Calculated properties

When ordered Cs₁.₅K₀.₅LiSb in Pm is calculated with HSE06, the mean K–neighbor distance (13 nearest neighbors) is 4.124 Å and the mean Cs–neighbor distance (13 nearest neighbors) is 4.115 Å.